Copper in an interstitial position in Ta [#136] was studied in PBEsol on r2SCAN geometries (remark: not checked against measurements), where its Cu defect formation energy (reference: elemental bulk Cu) equals 2.46 eV.
F/NH-terminated β-Si3N4(0001) (6.0 F/nm², 6.0 NH/nm²) after adsorption of 1.3 HF/nm² (1.50 nm² cell) was studied in r2SCAN+rVV10 (remark: a rebuilt layer, which a real surface needn't reach), where its Q_Bader (mean, before modification) of surface Si that ends up bonded to 1 added F equals 3.22 e, its post-modification mean Bader charge of surface Si bound to 1 added F equals 3.26 e, its mean interatomic distance, prior to modification, along the Si–N back bonds that stay intact, for surface Si binding 1 added F equals 1.737 Å and its d_bb(Si–N), mean over intact back bonds, after modification, surface Si bonded to 1 added F equals 1.716 Å.
Tantalum replacing germanium in tetragonal GeO2 (charge +1, atom: O with 2 Ge at 1.89 Å and 1 Ta at 1.97 Å, 2.0 Å from the defect) was studied in r2SCAN ΔSCF (remark: such values missed their lab check), where its O 1s core-level shift relative to the perfect crystal equals 0.55 eV, its initial-state contribution to the O 1s core-level shift relative to the perfect crystal equals 0.63 eV and its screening contribution to the O 1s binding-energy shift with respect to the pristine crystal equals -0.08 eV.
Within RPBE//rev-vdW-DF2, splitting of chemisorbed OSiO into adsorbed SiO and an oxygen adatom on Si-terminated NiSi2(111) is found to have a reaction barrier measured from the adsorbed reactant of 1.91 eV.
Within LDA, (Ca, Sn)-codoped w-GaN with Ca on 12.5% and Sn on 12.5% of cation sites (stress-free, one quasi-random Ga36Ca6Sn6N48 cell) (remark: the same calculation in r2SCAN+rVV10 missed its lab check) is found to have a basal-plane high-frequency permittivity ε_∞,11, 3 ∥ c of 6.32 and an ε_∞,∥ of 6.53.
Within HSE06 on r2SCAN geometries, an O atom (bonded to 3 In and 1 Zn; 2.72 Å from the defect) at an O vacancy (charge 0; the missing O was bonded to 1 In, 2 Ga and 1 Zn; nearest metals Ga at 1.6 Å, In at 2.1 Å, Ga at 2.2 Å, Zn at 2.5 Å and Ga at 2.9 Å) in low-density amorphous InGaZnO4 (4.75 g/cm³) (remark: such values missed their lab check; a learned potential made the glass) is found to have a ¹⁷O quadrupole coupling C_Q (eQV_zz/h) of 1.97 MHz.
Within HSE06, m-phase Hf0.75Zr0.25O2 (P21/c), uncompensated V_O site fraction 4.69% (stress-free, one quasi-random Hf24Zr8O61 cell) (remark: not checked against measurements) is found to have an average clamped static dielectric constant of 17.7, an ε_∞ (mean) of 4.89, a smallest principal component of the clamped static dielectric tensor of 14.8, an intermediate principal low-frequency dielectric constant at constant strain, ionic plus electronic of 18.1 and a maximum principal static dielectric constant, strain-clamped of 20.1.
an isolated pair of neutral S and I atoms (lowest electronic state found, head-on collision, by centre-of-mass energy) was studied in scalar-relativistic r2SCAN (remark: not checked against measurements), where its turning-point distance for a collision energy of 1000 eV equals 0.583 Å and its turning-point distance for a collision energy of 3000 eV equals 0.3912 Å.